Simulation summary

Compound; Space group; System; Theory; Remark; Result
FeN4; P-1; As substituting for N (3-fold site), 1 in 28; r2SCAN; -; "density of states within about 0.4 eV of the Fermi level 0.202 states/eV per atom; largest spin moment on one atom 0.481 μB"
hexagonal Sb2Te; P-3m1; Se substituting for Te (3-fold site), 16.7% Se; LDA; doubtful; density of states within about 0.4 eV of the Fermi level 0.169 states/eV per atom